First-principles data

Task: estimate the SevenNet-l3i5 (machine-learned potential) result for Y$_{3}$TiCo$_{8}$ intermetallic in R3m.
Answer: ΔH$_{f}$ -0.22 eV atom⁻¹

Task: estimate the r²SCAN result for iron rhodium silicide (Fe$_{3}$RhSi$_{4}$) in R3 (remark: doubtful).
Answer: ΔH$_{f}$ -0.39 eV atom⁻¹

Task: estimate the r²SCAN result for magnesium vanadium oxide (Mg$_{2}$V$_{3}$O$_{8}$) in C2/m.
Answer: ΔH$_{f}$ -2.78 eV atom⁻¹

Q: What does PET-OMat-S (machine-learned potential) give for CdAl4P4Se in R3m?
A: The ΔH$_{f}$ is -0.59 eV atom⁻¹.

Task: estimate the PBEsol result for Ba$_{4}$PtPd intermetallic in C2/m.
Answer: ΔH$_{f}$ -0.50 eV atom⁻¹

Q: What does r²SCAN give for strontium calcium magnesium sulfide (SrCa$_{4}$MgS$_{6}$) in C2/m?
A: The ΔH$_{f}$ is -2.29 eV atom⁻¹.

Q: What does PBEsol give for cadmium mercury zinc sulfide (CdHg$_{2}$Zn$_{2}$S$_{5}$) in R3m?
A: The ΔH$_{f}$ is -0.48 eV atom⁻¹.

Task: estimate the vdW-DF-C09 result for Mg$_{2}$STe in Pmc2$_{1}$.
Answer: ΔH$_{f}$ -1.19 eV atom⁻¹

Task: estimate the r²SCAN result for C$_{4}$HgN$_{4}$NiS$_{4}$ in I$\bar{4}$.
Answer: ΔH$_{f}$ 0.17 eV atom⁻¹

Q: What does LDA give for zirconium disulfide in Pmmn (remark: doubtful: it includes the strain energy of another functional's geometry)?
A: The ΔH$_{f}$ is -1.55 eV atom⁻¹.
In experiments on ZrS2 (P-3m1), the formation enthalpy is -135.3 kcal/mol (298 K).

Q: What does MACE-MPA-0 (machine-learned potential) give for lead tin selenide (Pb$_{3}$Sn$_{2}$Se$_{5}$) in I4/mmm?
A: The ΔH$_{f}$ is -0.52 eV atom⁻¹.

Task: estimate the vdW-DF2 result for scandium dioxide in I4$_{1}$/amd.
Answer: ΔH$_{f}$ -2.93 eV atom⁻¹

Q: What does PBEsol give for Ag$_{2}$ClI in P3m1?
A: The ΔH$_{f}$ is -0.36 eV atom⁻¹.

Q: What does vdW-DF-C09 give for AsN$_{7}$Pd$_{4}$ in R3 (remark: doubtful: it includes the strain energy of another functional's geometry)?
A: The ΔH$_{f}$ is 0.23 eV atom⁻¹.

Task: estimate the HSE06 result for sodium zinc phosphide (Na$_{4}$ZnP$_{2}$) in R$\bar{3}$m (remark: doubtful: it includes the strain energy of another functional's geometry).
Answer: ΔH$_{f}$ -0.43 eV atom⁻¹

Q: What does HSE06 give for Sc$_{5}$MnPd$_{4}$ intermetallic in P4/mmm (FM state) (remark: doubtful: it includes the strain energy of another functional's geometry)?
A: The ΔH$_{f}$ is -0.76 eV atom⁻¹.